First-principles data

YSc3Cu4 (space group Im-3m) by r2SCAN → speed of sound (longitudinal, polycrystalline) 5.163 km s⁻¹, isotropic aggregate VS 2.817 km s⁻¹, θD from the mean sound velocity 357.6 K
monoclinic SnGeCSi₅ (space group Cm) by GFN1-xTB (tight binding) → volume 20.0 Å^3/atom